First-principles data

HfO2 on Si(001), O atom (bonded to 2 Si at 1.68 to 1.69 Å and 1 Hf at 2.81 Å; 0.3 Å into the amorphous HfO2 from the interface) in a stack by HSE06 (remark: one small model of the interface) => ground-state O partial charge from intrinsic atomic orbitals -0.89 e
gas-phase dissociative ionization e⁻ + PtMe3 → PtMe2⁺ + CH3 + 2 e⁻ by B2GP-PLYP-D3(BJ)//ωB97X-D3(BJ) (remark: not checked against measurements) => 0 K thermochemical threshold energy 9.63 eV
formation of SiI2* and an adsorbed chlorine atom from SiClI2* on silicon-terminated C49-type TiSi2(021) (Miller indices for a < c < b) by RPBE//rev-vdW-DF2 (remark: not checked against measurements; the surface itself rearranges; an adsorbate has partly split) => energy of reaction with all species adsorbed separately -0.64 eV
amorphous SiO2 with 4.1×10¹⁴ OH/cm², bis(cyclopentadienyl)dimethylhafnium adsorbed on a full inhibitor layer of bis(dimethylamino)dimethylsilane (bound by SiMe2(NMe2)2 + H* → SiC4H12N* + C2H7N; 2.1 per nm²), 1.45 nm² cell, gas at 10 Pa by transition-state theory on r2SCAN+rVV10 (remark: not checked against measurements; one patch of a glass that a learned potential made; the slab has a lower form; with estimated vibrations) => log10 of the equilibrium fractional coverage by the intact molecule at 250 °C, ignoring reactions -6.7
pseudomorphic Hf overlayer on bare TiN(111)-Ti by PBEsol (remark: the same calculation in r2SCAN+rVV10 missed its lab check on wetting; the slab's magnetism may be an artefact) => per-atom energy of deposited monolayer 1 relative to the unstrained bulk metal (negative if the film wets the substrate) -0.07 eV, formation energy per atom of monolayer 2 relative to the unstrained bulk metal 0.09 eV, formation energy per atom of monolayer 3 relative to the unstrained bulk metal 0.11 eV, Δγ = (EML/sub − E_sub − N E_bulk)/A -0.14 J/m^2, first-layer binding energy per atom with respect to isolated gas-phase atoms (positive if bound) 7.13 eV
aluminum antimonide (F-43m, No. 216), Shockley partial of 90° character, Burgers vector 1/6⟨112⟩, line along ⟨110⟩, glide plane (111), core structure: glide set, with the single-period reconstruction, dipole array with cores 21 Å apart by HSE06 on r2SCAN geometries (remark: this method missed its lab check; the cell has little or no gap, so it may not be converged; an electronic state is unsure) => highest occupied level relative to the bulk VBM, over both cores (bulk band gap 1.79 eV) 0.34 eV, lowest unoccupied level relative to the bulk VBM (over both cores, bulk band gap 1.79 eV) 0.45 eV
amorphous Ga-Zn-O with Ga:Zn = 1:2, Zn atom (neighbours O at 1.96, 1.99, 1.99 and 2.00 Å; nearest metal Zn at 2.72 Å; 4.19 Å from the defect) at an O vacancy holding one H (charge 0; as H on metal; the missing O was bonded to 1 Ga and 3 Zn; nearest metals Zn at 1.7 Å, Zn at 1.9 Å, Zn at 2.3 Å, Ga at 2.7 Å and Zn at 3.3 Å) by LAK on r2SCAN geometries (remark: a learned potential made the glass; this form is never the stable one in HSE06) => s-orbital spin population in the atom's PAW sphere 0.005 electrons, spin-up minus spin-down p occupancy of the atom's PAW sphere 0.004 electrons, d spin density integrated over the atom's PAW sphere 0.002 electrons
a-InGaZnO (In:Ga:Zn = 5:1:3), O atom (bonded to 1 In, 1 Ga and 1 Zn at 1.80 to 2.19 Å), defect-free, quenched sample 1 by HSE06 on r2SCAN geometries (remark: such values missed their lab check; a learned potential made the glass) => oxygen-17 quadrupolar coupling C_Q 5.21 MHz
the reaction Me-amd* + H2O* → HMe-amd* + OH* on Rh(111), HMe-amd: N,N'-dimethylacetamidine, Me-amd: N,N'-dimethylacetamidinate by rev-vdW-DF2 (remark: this method missed its lab check) => barrier height from the separately adsorbed reactants 0.19 eV
gas-phase reaction Si(OMe)4 + H2O → Si(OH)(OMe)3 + MeOH by transition-state theory on r2SCAN-D4//PBE0-D3(BJ) (remark: not checked against measurements; the barrier from the reactants' complex may be much higher) => common logarithm of the pseudo-unimolecular rate constant in s⁻¹ at 200 °C with the co-reactant at 100 Pa -7.2, common logarithm of the pseudo-unimolecular rate constant in s⁻¹ at 300 °C with the co-reactant at 100 Pa -5.5, common logarithm of the pseudo-unimolecular rate constant in s⁻¹ at 400 °C with the co-reactant at 100 Pa -4.4
β-Si3N4(0001) with mixed OH/NH termination (6.0 and 6.0 groups per nm², respectively), bis(2,4-dimethylpentadienyl)ruthenium adsorbed, 1.50 nm² cell, gas at 10 Pa by transition-state theory on optB88-vdW//r2SCAN+rVV10 (remark: not checked against measurements; the slab has a lower form) => log10 of the equilibrium fractional coverage by the intact molecule at 250 °C, ignoring reactions -4.9
the gas-phase dissociative electron attachment e⁻ + SiMe(NC4H8) → Si(NC4H8) + CH3⁻, ligand: pyrrolidino by PBE0-D3(BJ)//ωB97X-D3(BJ) (remark: not checked against measurements) => 0 K thermochemical threshold energy 3.07 eV
alpha-gallium nitride, Se substituting for N, with the pure elements as reservoirs by r2SCAN with HSE06 band edges (remark: not converged with the cell's size; not checked against measurements) => ΔHf (EF = E_VBM + Eg/2) 1.81 eV, favored charge state for the Fermi level at the gap center 1 e
sublimation 1/2 Ga2(C4H7O3)2(Me)4(s) → GaC6H13O3(g) (C4H7O3 has SMILES COC(=O)C(C)[O-]), molecular crystal, space group P21/c, 2 formula units per primitive cell by r2SCAN+rVV10//rev-vdW-DF2 (remark: the same calculation in rev-vdW-DF2 missed its lab check on differences between like compounds) => electronic sublimation energy (no vibrational corrections) 139.0 kJ mol⁻¹, solid-to-gas enthalpy change at 298 K 131.7 kJ mol⁻¹
Cu self-diffusion along the Σ13 (320)[001] symmetric tilt grain boundary in fcc Cu by PBEsol (remark: the same calculation in r2SCAN missed its lab check) => Cu vacancy formation energy 0.23 eV, Cu self-interstitial formation energy 0.29 eV
a-InGaZnO (In:Ga:Zn = 1:2:1), O atom (bonded to 3 In and 1 Zn; 2.93 Å from the defect) at an O vacancy (charge 0; the missing O was bonded to 3 In and 1 Ga; nearest metals In at 1.3 Å, Ga at 2.0 Å, In at 2.4 Å, In at 2.5 Å and Zn at 3.1 Å) by r2SCAN (remark: not checked against measurements; a learned potential made the glass; with the core hole its sign may differ) => initial-state O 1s core-level shift (CLS) from the mean O binding energy in the defect-free film 0.21 eV, initial-state O 1s core-level binding energy shift relative to the same atom in the defect-free structure -0.05 eV
N vacancy in the near-interface region of a SiO2/Si3N4 heterostructure, 0.7 Å into the amorphous Si3N4 from interface 1, at a site bonded to 3 Si by HISS (remark: one site in one model; a metastable level in HSE06; the same calculation in HSE06 missed its lab check) => Fermi level above the amorphous Si3N4 VBM at which charge states 0 and -1 have equal formation energy 3.38 eV
Ir(111) (clean surface), C atom (bonded to H, 2 C and Ru; one of 6 alike) of intact adsorbed RuCp2, coverage 0.98 per nm² by RPBE ΔSCF on r2SCAN+rVV10 geometries (remark: its lab check passed, but had no case like this; partly dissociated, with a bond stretched by over 18%; at best metastable, as a reacted form is lower) => Fermi-referenced C 1s XPS binding energy calibrated to a single measured peak 284.33 eV
polar o-HfO2 with 6.25% of the cations replaced by Ti, (001) film at -3% biaxial strain, one quasi-random Hf30Ti2O64 cell, uniform polarization reversal with the polar and spacer layers swapping roles by PBEsol (remark: not checked against measurements) => polarization reversal barrier 87.1 meV per formula unit, E_reversed − E_initial (dopants fixed in place) 0.0 meV per formula unit, Ps along c (ΔP/2) 65.0 μC/cm²
zinc-blende SiGe (F-43m), vacancy of Si, an ordered alloy, charge +1, spin 1/2, about C3v symmetry, nucleus: Si with 4 Ge at 2.40 to 2.41 Å, 9.82 Å from the atom with the most spin, mean of 3 alike by DD-PBE0 on HSE06 geometries (remark: sensitive to the k-mesh; rough, as it's sensitive to the k-mesh; the isotropic part lacks core polarization) => isotropic hyperfine constant a(²⁹Si) -1.70 MHz, ²⁹Si dipolar hyperfine coupling T (A∥ = a_iso + 2T) -0.94 MHz
Rb3Cu8S6 (C2/m, No. 12), r2SCAN structure, axes b < c < a by PBEsol + Boltzmann transport with a constant relaxation time (remark: the same calculation in r2SCAN missed its lab check on Hall coefficients for a constant mean free path; so anisotropic that a polycrystal's value can lie far from the mean) => orientation-averaged normal Hall coefficient at 295 K (low field, negative for n-type conduction) -4.72 ×10⁻¹⁰ m³/C
amorphous HfO2 with 6.7×10¹⁴ OH/cm², reaction O-H* + WF6 → O-WF5* + HF, 1.19 nm² cell by rev-vdW-DF2//r2SCAN+rVV10 (remark: r2SCAN+rVV10 missed its lab check on barriers; a higher saddle may lie on the way; a lower path may exist; includes a rearrangement of the surface; one patch of a glass that a learned potential made) => ΔE‡ (from the adsorbed state) 1.01 eV
amorphous Ga-Zn-O with Ga:Zn = 2:1, H atom (neighbours Ga at 1.62 Å (which has 3 O), Ga at 1.75 Å (4 O); nearest O at 2.53 and 2.58 Å) at an O vacancy holding one H (charge 0; as H on metal; the missing O was bonded to 2 Ga and 1 Zn; nearest metals Ga at 1.6 Å, Ga at 1.8 Å, Zn at 2.1 Å, Ga at 3.2 Å and Ga at 3.3 Å) by HSE06 on r2SCAN geometries (remark: not checked against measurements; a learned potential made the glass; this form is never the stable one in HSE06) => ¹H isotropic hyperfine coupling constant 1.1 MHz, A_min(¹H) (hyperfine principal value of smallest magnitude) 0.1 MHz, middle eigenvalue of the ¹H hyperfine matrix (ordered by magnitude) 0.5 MHz, ¹H A-tensor principal value (largest by absolute value) 2.6 MHz
Si4O5N2 on (001)-oriented Si, O atom (bonded to 1 B at 1.37 Å and 1 Si at 1.68 Å with an angle of 150°; bonded to the added B; 0.7 Å into the amorphous Si4O5N2 from the interface) at a Si dangling bond (backed by two N and one O) with B in place of the Si (charge 0; 1.6 Å into the amorphous Si4O5N2 from the interface) in a stack by r2SCAN ΔSCF on HSE06 geometries (remark: atoms' shifts narrowly missed their lab check; one small model of the interface) => oxygen 1s binding energy minus its average over the interior of the amorphous Si4O5N2 lacking the defect -0.57 eV